formula  theory  remark  result
GeTe (11-20) (R3m)/CuGaO2 (01-12) (R-3m) stack  r²SCAN+rVV10  -  work of separation 0.670 J m⁻²; smallest cross-interface atomic separation 2.09 Å; interface dipole Δ 0.216 eV
Be (0001) (P63/mmc)/SrZrO3 (010) (Pnma) stack  r²SCAN+rVV10  this method failed a lab check: work of separation  work of separation 1.32 J m⁻²
CdSe (11-20) (P63mc)/LiB3O5 (100) (Pna21) stack  r²SCAN+rVV10  -  work of separation 0.305 J m⁻²; smallest cross-interface atomic separation 2.27 Å; interface dipole Δ 0.835 eV
CaP (10-10) (P-62m)/Si3N4 (10-10) (P31c) stack  r²SCAN+rVV10  -  work of separation 2.74 J m⁻²; smallest cross-interface atomic separation 2.18 Å; interface dipole Δ -1.81 eV
Ti3AlC (111) (Pm-3m)/Cu (111) (Fm-3m) stack, lattice match 2  r²SCAN+rVV10  -  work of separation 3.93 J m⁻²; smallest cross-interface atomic separation 2.39 Å; CPD -0.467 eV
NbN (10-10) (P-6m2)/Ag3Sn (001) (Pmmn) stack  r²SCAN+rVV10  -  work of separation 1.33 J m⁻²; smallest cross-interface atomic separation 2.17 Å; CPD 1.09 eV
FePd (100) (P4/mmm)/Th3N4 (0001) (R-3m) stack  r²SCAN+rVV10  this method failed a lab check: work of separation  work of separation 1.55 J m⁻²
YP (100) (Fm-3m)/Cu (111) (Fm-3m) stack, lattice match 3  r²SCAN+rVV10  -  work of separation 1.93 J m⁻²; smallest cross-interface atomic separation 2.30 Å; CPD -0.885 eV